DFT results

| Compound | Symmetry | Theory | Volume [Å³/atom] |
|---|---|---|---|
| ZrSnS3Se | P3m1 | PBE+D3(BJ) | 23 |
| HfSi2O6 | C222, orthorhombic | PET-MAD-S 1.6+D3(BJ) (machine-learned potential) | 17 |